Calculated properties

Formula, Case, Theory, Remark, Result
Rh(111) with adsorbed NH2, -, r2SCAN+rVV10//rev-vdW-DF2, the same calculation in rev-vdW-DF2 missed its lab check; the slab's lower magnetic state isn't used, reaction energy of formation from gaseous NH3 and gaseous H2 -0.57 eV
Ni(Me-amd) adsorbed on Al/Ni-terminated NiAl(110) precovered with 5.3 Al(CH3) per nm², "0.94 nm² cell, Me-amd: N,N'-dimethylacetamidinate", optB88-vdW//rev-vdW-DF2, the same calculation in rev-vdW-DF2 missed its lab check on clean surfaces; an adsorbed state may be short-lived, "ΔE_form (ref. Ni(s), CH4(g), NH3(g), H2(g)) 4.05 eV; shift in adsorption energy vs. the clean surface (positive if weaker) 0.38 eV"
"CHCHCHCHC/MoSi2(10-11) (hexagonal phase, Si termination)", -, RPBE//rev-vdW-DF2, the same calculation in rev-vdW-DF2 missed its lab check, reaction energy of formation from gaseous CH4 and gaseous H2 6.52 eV
N_O in amorphous In-Ga-Zn-O (In:Ga:Zn = 3:1:2), "O site initially coordinated by four In (2.10, 2.18, 2.21, 2.27 Å), Fermi level at the CBM, chemical potentials from ½N2 and ½O2", HISS, "a learned potential made the glass; not checked against measurements, and a related check on crystals missed; a single hole may be bound too weakly; one site in one model", ΔEf (charge 0) 4.96 eV
"N-doped amorphous In-Ga-O (one N_O, In:Ga = 1:5)", "O position with first-shell Ga at 1.82, 1.85 Å and In at 2.13 Å in the undefected host, EF at the CB minimum, (1/2)N2 and (1/2)O2 as energy references", HSE06 hybrid DFT, "a learned potential made the glass; not checked against measurements, and a related check on crystals missed; one site in one model", ΔEf (charge +1) 6.23 eV; ΔEf (charge -1) 3.60 eV
peroxide center from intrinsic hole trapping (q = +2) in amorphous indium-gallium-zinc oxide with a metal atom ratio of 10:1:1, "mean across valence-band-edge sites, εF at the CBM, defect-free film as reference", HSE06 hybrid DFT, "a learned potential made the glass; not checked against measurements, and a related check on crystals missed", ΔEf (charge +2) 2.28 eV
ring fragment cyclo[CH2CH2CHCHCH] adsorbed on the Si-terminated NiSi2(111) facet, -, optB88-vdW//rev-vdW-DF2, the same calculation in rev-vdW-DF2 missed its lab check, reaction energy of formation from gaseous CH4 and gaseous H2 4.02 eV
SiF2CH3 on the silicon-terminated (021) surface of C49-phase TiSi2 (lattice parameters a < c < b), -, RPBE//rev-vdW-DF2, the same calculation in rev-vdW-DF2 missed its lab check, "E_f (vs. CH4(g), SiH4(g), HF(g), H2(g)) -2.15 eV"
CH3CH(CH3)NCHCNCH(CH3)CH3/CoSi(100) with mixed Co/Si termination, -, rev-vdW-DF2, this method missed its lab check, "formation energy E_f with respect to gaseous CH4, NH3 and H2 5.50 eV"
Ni(111) with adsorbed CH3C(C)CH, -, RPBE//rev-vdW-DF2, the same calculation in rev-vdW-DF2 missed its lab check, reaction energy of formation from gaseous CH4 and gaseous H2 5.37 eV
AlH3Br on Al-terminated γ-TiAl(110), -, RPBE//rev-vdW-DF2, "the same calculation in rev-vdW-DF2 missed its lab check; a bond is so stretched that an adsorbate may be little more than its pieces; some starts fell apart, so it may be short-lived", "formation energy relative to Al(s), HBr(g) and H2(g) -2.01 eV"
"F-doped amorphous In-Ga-O (one F_O, In:Ga = 3:1)", "site: O, original coordination: 2 Ga (1.84, 1.98 Å) + 2 In (2.24, 2.43 Å), Fermi level: CBM, reference states: ½F2 and ½O2", HSE06 hybrid DFT, a learned potential made the glass; not checked against measurements; one site in one model, ΔEf (charge +1) -0.99 eV; ΔEf (charge -1) 1.79 eV
(N2)_i in amorphous In–Ga–Zn–O (In:Ga:Zn = 2:3:1), "at the edge of a void, where it stays intact as N2 at net charge 0, neither N attached to a metal, electron chemical potential at the CBM, N2 gas reservoir", HISS, a learned potential made the glass; not checked against measurements; without dispersion; one site in one model, ΔEf (charge 0) 1.39 eV
Ir(cyclo[CCHCHCHCH])(CH2CHCHCH2) on Ir(111), -, r2SCAN+rVV10//rev-vdW-DF2, the same calculation in rev-vdW-DF2 missed its lab check, "formation energy relative to Ir(s), CH4(g) and H2(g) 8.36 eV"
interstitial-type O defect near the boundary of non-crystalline HfO2 on non-crystalline In3GaZn2O8, "0.4 Å into the amorphous In3GaZn2O8 from interface 1, bonded to 1 Hf + 1 O + 2 Zn at charge 0, bonded to 2 In + 2 Zn at charge -2, Fermi level at the VBM of amorphous In3GaZn2O8, against O2 molecules", HISS, one site in one model; not checked against measurements, "ΔEf, charge state 0 0.96 eV"
surface-bound BBB on silicon-terminated TaSi2(10-12), -, rev-vdW-DF2, this method missed its lab check; the surface itself rearranges, reaction energy of formation from gaseous BH3 and gaseous H2 -2.53 eV